Simulation summary

amorphous Si3N4 with 4.3 NH2 and 4.3 NH per nm², reaction N-H* + Mo(NMe2)4 → N-Mo(NMe2)3* + HNMe2 (Mo(NMe2)4 = tetrakis(dimethylamido)molybdenum) at a full inhibitor layer of acetylacetone (enol) (bound by Hacac + NH2* → C5H7O2* + NH3; 3.4 per nm²), less one molecule per cell,, 1.16 nm² cell, gas at 10 Pa
functional: transition-state theory on rev-vdW-DF2//r²SCAN+rVV10
remark: not checked against measurements; its edge-sharing tetrahedra may be unusually reactive; its electronic state is in doubt; one patch of a glass that a learned potential made; the slab has a lower form; with estimated vibrations
base-10 logarithm of the per-site net rate in s⁻¹ at 150 °C, assuming no competing reactions: -37.2
base-10 logarithm of the per-site net rate in s⁻¹ at 250 °C, assuming no competing reactions: -30.7
base-10 logarithm of the per-site net rate in s⁻¹ at 350 °C, assuming no competing reactions: -26.2

amorphous SiO2 film surface with an areal OH density of 4.1/nm², reaction O-H* + HfCp2Cl2 → O-Hf(C5H5)Cl2* + CpH (HfCp2Cl2 = dichlorobis(cyclopentadienyl)hafnium) at a full inhibitor layer of acetic acid (bound by AcOH + OH* → C2H3O2* + H2O; 3.4 per nm²), 1.45 nm² surface unit cell, gas-phase pressure of 10 Pa
functional: transition-state theory on optB88-vdW//r²SCAN+rVV10
remark: not checked against measurements; a spectator ligand has slipped on or left its metal; one patch of a glass that a learned potential made; the slab has a lower form; with estimated vibrations
base-10 logarithm of the per-site net rate in s⁻¹ at 150 °C, assuming no competing reactions: -29.5
base-10 logarithm of the per-site net rate in s⁻¹ at 250 °C, assuming no competing reactions: -24.5
base-10 logarithm of the per-site net rate in s⁻¹ at 350 °C, assuming no competing reactions: -21.0

bare Cu(111) slab, reaction HexSH → C6H13S* + H* (by S-H scission; HexSH = hexanethiol), 0.88 nm² surface unit cell, gas-phase pressure of 10 Pa
functional: transition-state theory on rev-vdW-DF2//r²SCAN+rVV10
remark: this method missed its lab check on sticking probabilities; assumes that the H is carried off; crowded by its periodic images
base-10 logarithm of the per-site net rate in s⁻¹ at 150 °C, assuming no competing reactions: 4.4
base-10 logarithm of the per-site net rate in s⁻¹ at 250 °C, assuming no competing reactions: 4.3
base-10 logarithm of the per-site net rate in s⁻¹ at 350 °C, assuming no competing reactions: 4.2
base-10 logarithm of the per-site net rate in s⁻¹ at 450 °C, assuming no competing reactions: 3.9

amorphous HfO2 with 6.7 OH per nm², reaction O-[C4H12NSi]* + HfCp2Me2 → O-Hf(C5H5)2Me* + [C4H12NSi]Me (HfCp2Me2 = bis(cyclopentadienyl)dimethylhafnium) at a full inhibitor layer of bis(dimethylamino)dimethylsilane (bound by SiMe2(NMe2)2 + H* → SiC4H12N* + C2H7N; 1.7 per nm²), 1.19 nm² cell, gas at 10 Pa
functional: transition-state theory on optB88-vdW//r²SCAN+rVV10
remark: not checked against measurements; a higher saddle may lie on the way; from a constrained structure, not a true saddle; one patch of a glass that a learned potential made; with estimated vibrations
base-10 logarithm of the per-site net rate in s⁻¹ at 150 °C, assuming no competing reactions: -34.0
base-10 logarithm of the per-site net rate in s⁻¹ at 250 °C, assuming no competing reactions: -28.0
base-10 logarithm of the per-site net rate in s⁻¹ at 350 °C, assuming no competing reactions: -23.9

bare Ru(0001) slab, reaction Ru(tmm)(CO)3 → Ru(tmm)(CO)2* + CO* (Ru(tmm)(CO)3 = tricarbonyl(trimethylenemethane)ruthenium) at a full inhibitor layer of hexanethiol (bound by HexSH → C6H13S* + ½ H2; 5.7 per nm²), less one molecule per cell,, 1.57 nm² surface unit cell, gas-phase pressure of 10 Pa
functional: transition-state theory on r²SCAN+rVV10
remark: not checked against measurements; from a constrained structure, not a true saddle; the inhibitors move aside, over an unknown barrier; the top may be a constrained point on the way into the layer; with estimated vibrations
base-10 logarithm of the per-site net rate in s⁻¹ at 150 °C, assuming no competing reactions: -6.3
base-10 logarithm of the per-site net rate in s⁻¹ at 250 °C, assuming no competing reactions: -5.2
base-10 logarithm of the per-site net rate in s⁻¹ at 350 °C, assuming no competing reactions: -5.0

bare W(110), reaction MoO2Cl2 → MoOCl2* + O* at a full inhibitor layer of butanal (bound by butanal → C4H7O* + ½ H2; 4.0 per nm²), 1.48 nm² cell, gas at 10 Pa
functional: transition-state theory on optB88-vdW//r²SCAN+rVV10
remark: not checked against measurements; the inhibitors move aside, over an unknown barrier; the product can fall back, so it assumes a further step that takes 1 s; with estimated vibrations
base-10 logarithm of the per-site net rate in s⁻¹ at 250 °C, assuming no competing reactions: 3.6
base-10 logarithm of the per-site net rate in s⁻¹ at 400 °C, assuming no competing reactions: -0.3
base-10 logarithm of the per-site net rate in s⁻¹ at 550 °C, assuming no competing reactions: -2.8

amorphous Al2O3 with 7.2 OH per nm², reaction O-H* + AlMe3 → O-AlMe2* + CH4 (AlMe3 = trimethylaluminium) at a full inhibitor layer of (dimethylamino)trimethylsilane (bound by SiMe3(NMe2) + H* → SiC3H9* + C2H7N; 2.7 per nm²), 1.11 nm² cell, gas at 10 Pa
functional: transition-state theory on rev-vdW-DF2//r²SCAN+rVV10
remark: not checked against measurements; one patch of a glass that a learned potential made; the slab has a lower form; with estimated vibrations
base-10 logarithm of the per-site net rate in s⁻¹ at 150 °C, assuming no competing reactions: -0.4
base-10 logarithm of the per-site net rate in s⁻¹ at 250 °C, assuming no competing reactions: -0.8
base-10 logarithm of the per-site net rate in s⁻¹ at 350 °C, assuming no competing reactions: -1.0

TiN (100), bare, reaction Mo(NtBu)2(NMe2)2 → Mo(NtBu)2(NMe2)* + NMe2* (Mo(NtBu)2(NMe2)2 = bis(tert-butylimido)bis(dimethylamido)molybdenum) at a full inhibitor layer of butanal (bound by butanal → C4H7O* + ½ H2; 5.6 per nm²), 1.78 nm² surface unit cell, gas-phase pressure of 10 Pa
functional: transition-state theory on rev-vdW-DF2//r²SCAN+rVV10
remark: not checked against measurements; from a constrained structure, not a true saddle; its electronic state is in doubt; the final products' energy is unknown; the inhibitors move aside, over an unknown barrier; with estimated vibrations
base-10 logarithm of the per-site net rate in s⁻¹ at 150 °C, assuming no competing reactions: -58.6
base-10 logarithm of the per-site net rate in s⁻¹ at 250 °C, assuming no competing reactions: -48.8
base-10 logarithm of the per-site net rate in s⁻¹ at 350 °C, assuming no competing reactions: -42.1

bare Mo(110) slab, reaction C4H10O3P* → C4H10O2P* + O* at a full inhibitor layer of butylphosphonic acid (bound by BuPO3H2 → PC4H10O3* + ½ H2; 5.9 per nm²), A = 1.54 nm² per cell
functional: transition-state theory on rev-vdW-DF2//r²SCAN+rVV10
remark: r2SCAN+rVV10 missed its lab check on layers' densities and losses; a structure isn't fully relaxed; faster ways of decomposing weren't searched; other bonds change too; the product can fall back, so it assumes a further step that takes 1 s; the products may lie far above their lowest places
base-10 logarithm of the per-site net rate in s⁻¹ at 150 °C, assuming no competing reactions: -3.6
base-10 logarithm of the per-site net rate in s⁻¹ at 250 °C, assuming no competing reactions: -0.7
base-10 logarithm of the per-site net rate in s⁻¹ at 350 °C, assuming no competing reactions: -0.3
base-10 logarithm of the per-site net rate in s⁻¹ at 450 °C, assuming no competing reactions: -0.3